r²SCAN+rVV10 predicts that a freestanding (101)-oriented ZrO₂ thin film 12 cation layers thick, cut from the ferroelectric orthorhombic Pca2_1 phase (Ps along c, 1 × (OH⁻ on the + face, H⁺ on the − face) adsorbed per cell of area 37 Å²) (remark: not checked against measurements) has an average cation Bader charge in cation layer 7 (counted from the positive polar surface) of 2.68 e, an average cation Bader charge in cation layer 8 (counted from the positive polar surface) of 2.68 e, an average cation Bader charge in cation layer 9 (counted from the positive polar surface) of 2.68 e, an average cation Bader charge in cation layer 10 (counted from the positive polar surface) of 2.68 e, an average cation Bader charge in cation layer 11 (counted from the positive polar surface) of 2.68 e and an average cation Bader charge in cation layer 12 (counted from the positive polar surface) of 2.61 e. r²SCAN+rVV10 predicts that a freestanding (101)-oriented HfO₂ thin film 8 cation layers thick, cut from the ferroelectric orthorhombic Pca2_1 phase (polarization along c, 2 F⁻ adsorbed on the positive surface and 2 O replaced by F on the negative surface per 36 Å² cell) (remark: not checked against measurements; it may have no barrier to the lower form; only metastable) has an average cation Bader charge in cation layer 7 (counted from the positive polar surface) of 2.65 e and an average cation Bader charge in cation layer 8 (counted from the positive polar surface) of 2.62 e.